| formula | symmetry | functional | calculated band gap [eV] |
|---|---|---|---|
| trigonal MoHfSnS6 | #156 | PBEsol+DMFT | 0.0 |